Computed values

compound; symmetry; case; method; remark; result
trigonal LiYbAg2P2 (lithium ytterbium silver phosphide); P-3m1, No. 164; -; PET-OMat-S (machine-learned potential); -; "elastic stiffness constant C44 28.65 GPa; Voigt-Reuss-Hill Poisson ratio ν_VRH 0.327; polycrystalline longitudinal sound velocity 4.058 km/s; polycrystalline transverse sound velocity 2.057 km/s; θ_D from the mean sound velocity 265.2 K"
monoclinic C8H28F10N4O2Ti2; P2_1/c, No. 14; at 2.5 gigapascals; r2SCAN; "not the ground state; without LO-TO splitting"; highest Γ-point phonon frequency 3561 cm^-1